{"compound": "Mg2YSnN", "space_group": "P4/mmm", "system": "neutral N vacancy, 30-atom cell, from the pure elements", "method": "r2SCAN+D3(BJ)+SOC", "remark": "doubtful: it includes the strain energy of another functional's geometry", "formation energy [eV]": 3.0}
{"compound": "Ag₂FeCuAs₂O₈", "space_group": "P-4, No. 81", "method": "GGA-PBEsol", "volume [Å³/atom]": 14}
{"compound": "Au₄In₅Sn₃", "space_group": "Fmm2, No. 42", "system": "neutral Au-site vacancy (V_Au), 24-atom cell, from the pure elements", "method": "r²SCAN", "formation energy [eV]": 1.1}
{"compound": "FeIrO₄", "space_group": "I4₁md, No. 109", "system": "Fe-site Co (Co_Fe), 1 in 4", "method": "r2SCAN+rVV10", "density of states within about 0.4 eV of the Fermi level [states/eV per atom]": 0.382, "spin polarisation near the Fermi level [%]": 18.45, "largest spin moment on one atom [μB]": 3.760}
{"compound": "ScTi₄In₅", "space_group": "P4/mmm, No. 123", "method": "GGA-PBEsol", "remark": "doubtful", "magnetic moment [μB/atom]": 0.1}
{"compound": "LaBi₃In₄O₁₂", "space_group": "Pm, No. 6", "method": "PBEsol+D3", "remark": "doubtful: it includes the strain energy of another functional's geometry", "formation energy [eV/atom]": -1.8}
{"compound": "LaPt", "space_group": "Fm-3m", "system": "(110) surface, 16.8 Å film", "method": "GGA-PBEsol", "work function [eV]": 3.2}
{"compound": "corundum-type V₂O₃", "space_group": "R-3c, No. 167", "system": "vanadium-site Li (Li_V), 1 in 16", "method": "HSEsol", "density of states within about 0.4 eV of the Fermi level [states/eV per atom]": 0.034, "spin polarisation near the Fermi level [%]": 100, "net spin moment of the cell [μB]": 28, "largest spin moment on one atom [μB]": 1.659}
{"compound": "SrScCuTe3", "space_group": "Cmcm", "method": "PET-OMAD-S (machine-learned potential)", "formation energy [eV/atom]": -1.1}
{"compound": "ordered GaAs₀.₁₂₅Sb₀.₈₇₅", "space_group": "Amm2, No. 38", "method": "LDA", "calculated gap between filled and empty levels [eV]": 0.031}
{"compound": "NbW", "space_group": "Cmmm", "system": "(010) surface, 9.1 Å film", "method": "r2SCAN+rVV10", "density of states within about 0.2 eV of the Fermi level [states/eV per atom]": 0.796}
{"compound": "TiRhP", "space_group": "P31m, No. 157", "system": "P-site As (As_P) (next to 6 Rh and 3 Ti), 1 in 9", "method": "OFR2", "density of states within about 0.4 eV of the Fermi level [states/eV per atom]": 0.641}
{"compound": "Fe₄Ni", "space_group": "R-3m, No. 166", "method": "EAM (force field)", "elastic constant C11 [GPa]": 136.4, "elastic constant C12 [GPa]": 110.4, "elastic constant C13 [GPa]": 47.93, "elastic constant C33 [GPa]": 150.2, "elastic constant C44 [GPa]": -11.85}
{"compound": "ordered In₀.₁₂₅Ga₀.₅Al₀.₃₇₅Se", "space_group": "P3m1, No. 156", "method": "r2SCAN+D3(BJ)", "calculated widest gap near the Fermi level [eV]": 1.403, "calculated gap between filled and empty levels [eV]": 1.403}
{"compound": "CaAuAl (10-10) surface", "space_group": "P-62m, No. 189", "system": "12.3 Å film", "method": "r²SCAN", "mean distance to the nearest neighbour [Å]": 2.783, "distance between the film's outermost nuclei [Å]": 11.35, "shortest distance between two atoms [Å]": 2.668}
{"compound": "Ba2CuO3", "space_group": "Immm", "system": "As substituting for Cu, 1 in 5", "method": "HSE", "density of states within about 0.4 eV of the Fermi level [states/eV per atom]": 0.094}
{"compound": "P₂Se₃", "space_group": "P2₁/c, No. 14", "method": "HSE06+D3", "volume [Å³/atom]": 27}
{"compound": "Y2Sc2In3N7", "space_group": "R3m", "system": "neutral In vacancy (site 1 of 3), 42-atom cell, from the pure elements", "method": "WC", "remark": "doubtful: it includes the strain energy of another functional's geometry", "formation energy [eV]": 5.3}
{"compound": "SnZnSeTe", "space_group": "Cm", "method": "HSE", "calculated widest gap near the Fermi level [eV]": 0.757, "calculated gap between filled and empty levels [eV]": 0.757}
{"compound": "Ga₃AlBAs₅ (100) surface", "space_group": "Imm2, No. 44", "system": "7.7 Å film", "method": "PBEsol+D3(BJ)", "remark": "doubtful: it includes the strain energy of another functional's geometry", "surface energy [J/m2]": 1.0}
{"compound": "NaGeP", "space_group": "R3m, No. 160", "system": "Na-site Li (Li_Na), 1 in 16", "method": "HSE", "calculated widest gap near the Fermi level [eV]": 1.208, "calculated gap between filled and empty levels [eV]": 1.208}
{"compound": "Sc₁₅TaPt₄Pd₈Zn₄", "space_group": "R3m, No. 160", "method": "TM", "density of states within about 0.4 eV of the Fermi level [states/eV per atom]": 0.750}
{"compound": "La2Pt3AgSn4", "space_group": "P-4m2", "system": "Ge substituting for Sn (site 2 of 3), 1 in 16", "method": "MS-PBEl", "remark": "doubtful: it includes the strain energy of another functional's geometry", "substitution energy [eV]": 0.0}
{"compound": "Cu₄GaTe₅ (11-20) surface", "space_group": "R3m, No. 160", "system": "4.2 Å film", "method": "r²SCAN", "work function [eV]": 5.4}